| Formula | Space group | Theory | Remark | ΔE_f [eV atom⁻¹] |
|---|---|---|---|---|
| Ag1 In1 Sn5 | P4/mmm | PET-MAD-S 1.6 (machine-learned potential) | - | 0.20 |
| ScAuAg | P4/mmm | DFT (LDA) | - | -0.66 |
| Ag2 Al4 Ir1 Pt1 | P4mm | hybrid DFT (HSE06) | - | -0.56 |
| MoSeTe | P1 | PET-OMat-S (machine-learned potential) | doubtful: it includes the strain energy of another functional's geometry | -0.40 |